First-principles data

Task: estimate the transition-state theory with Eckart tunneling on CCSD(T)//ωB97X-D3(BJ) result for the homogeneous gas reaction WOF₄ + H₂ → WH(OH)F₄ (addition route) (remark: not checked against measurements; may be far slower at low pressure; its basis overbinds saddles with such heavy atoms, so the barrier is probably too low).
Answer: base-10 logarithm of the limiting high-pressure rate constant k∞ in cm³ molecule⁻¹ s⁻¹ at 100 °C -39.7, base-10 logarithm of the limiting high-pressure rate constant k∞ in cm³ molecule⁻¹ s⁻¹ at 200 °C -34.0, base-10 logarithm of the limiting high-pressure rate constant k∞ in cm³ molecule⁻¹ s⁻¹ at 300 °C -30.1 and base-10 logarithm of the limiting high-pressure rate constant k∞ in cm³ molecule⁻¹ s⁻¹ at 400 °C -27.4

Task: estimate the DD-r2SCAN result for a nearest-neighbor O_C–Vac_Si pair in 4H-SiC (lowest formation energy configuration for each q) (remark: not checked against measurements).
Answer: Ω_rel for q = +1 with EF at the valence-band maximum 0.4 Å3, Ω_rel for q = +1 with EF at the conduction-band minimum 0.9 Å3, strain derivative of the defect formation energy, dE_f/dε, for biaxial tension in the (001) plane, q = +1, EF at the VBM -73 meV/%, minimum ∂E_form/∂ε over orientations, uniaxial tension along [100] with lateral relaxation, charge state +1, Fermi level at Ev -59 meV/% and maximum strain derivative of the defect formation energy over orientations, uniaxial tension along [100], charge state +1, Fermi level at the VBM 31 meV/%

Q: What does rev-vdW-DF2 with HSE06 band edges give for Asᵢ in zinc-blende AlP (space group #216) (Δμi = 0 for all elements, relative to the elemental phases) (remark: a lower state may be missing; not checked against measurements)?
A: The defect formation energy at mid-gap is 3.66 eV and the energetically most favorable charge state, Fermi level halfway between VBM and CBM is 1 e.

Task: estimate the transition-state theory on rev-vdW-DF2//r2SCAN+rVV10 result for the reaction SiH2Cl* + H* → SiH2* + HCl(g) (elimination from an adsorbed fragment; the group's Cl leaves with the other site's H, and its Si atom bonds to that site) at two bonded surface atoms (Si-SiH2Cl and Si-H) on otherwise H-terminated Si(110) (1.25 nm² supercell) (remark: not checked against measurements; a lower path may exist).
Answer: log10 of the rate constant in s⁻¹ at 400 °C -6.2, log10 of the rate constant in s⁻¹ at 600 °C -1.7, log10 of the rate constant in s⁻¹ at 800 °C 1.1 and log10 of the rate constant in s⁻¹ at 1000 °C 3.1

Task: estimate the HSE06 ΔSCF on r2SCAN geometries result for an O atom (neighbours Ga at 1.85 Å (which has 4 O), In at 2.10 Å (5 O), In at 2.17 Å (5 O); 2.63 Å from the defect) at an O vacancy holding one H (charge +1; as H on metal; the missing O was bonded to 2 In and 2 Zn; nearest metals Zn at 1.8 Å, Zn at 2.0 Å, In at 2.3 Å, In at 2.6 Å and Ga at 3.4 Å) in amorphous indium gallium zinc oxide with an atomic ratio of In:Ga:Zn = 2:1:1 (remark: not checked against measurements; a learned potential made the glass; without the cell's charged background, about 0.2 eV higher per unit of positive charge).
Answer: XPS chemical shift ΔEb of the O 1s level relative to its mean in the defect-free film 0.63 eV

Q: What does DFT-LDA give for Ga-substituted rutile TiO₂ with interstitial hydrogen (8-f.u. supercell, 1 Ga_Ti, 1 H_i) (energetically most favorable arrangement found, stress-free (P1), referred to the ideal rutile cell with a ≤ b) (remark: not checked against measurements; undoped rutile TiO2 comes out much too soft; includes local shifts around the defects)?
A: The site-averaged Ti polar displacement δa is 0.032 Å, the average Ti polar off-centering along b is 0.015 Å, the average Ti polar off-centering along c is 0.049 Å and the ionic polarization calculated from formal charges is 9.7 μC cm⁻².

Q: What does LAK on r2SCAN geometries give for a Ga atom (neighbours O at 1.82, 1.84, 1.89 and 1.91 Å; nearest metal Ga at 2.82 Å; 5.13 Å from the defect) at an O vacancy holding one H (charge 0; as H on metal; the missing O was bonded to 3 Ga; nearest metals Ga at 1.9 Å, Ga at 2.0 Å, Ga at 2.4 Å, Ga at 3.4 Å and Ga at 3.6 Å) in a-Ga₂O₃ (remark: not checked against measurements; a learned potential made the glass; it may ionize in a larger cell; the isotropic part lacks core polarization; this form is never the stable one in HSE06)?
A: The isotropic component of the ⁶⁹Ga hyperfine coupling tensor is 114 MHz, the principal ⁶⁹Ga hyperfine coupling constant of smallest magnitude is 112 MHz, the intermediate-magnitude ⁶⁹Ga A-tensor principal component is 113 MHz and the gallium-69 principal hyperfine parameter A of largest magnitude is 116 MHz.

Q: What does LAK on r2SCAN geometries give for an O atom (bonded to 1 In and 2 Ga; 2.70 Å from the defect) at an O vacancy holding one H (charge -1; as H on metal; the missing O was bonded to 2 In and 1 Ga; nearest metals In at 1.8 Å, Ga at 2.1 Å, In at 2.4 Å, In at 3.5 Å and Ga at 3.5 Å) in amorphous InGaZnO4 (cooled at 270 K/ps) (remark: such values missed their lab check; a learned potential made the glass; it may ionize in a larger cell; metals trap two of the electrons, and in HSE06 such forms are almost never as stable as charge +1)?
A: The ¹⁷O quadrupole coupling constant (C_Q) is 5.88 MHz.